Computed values

InSn3 [Fm-3m] was studied in r2SCAN (remark: doubtful: the cell and its end members may not have kept one structure), where its mixing energy relative to In and Sn in the Im$\bar{3}$m structure equals 12.43 meV/atom.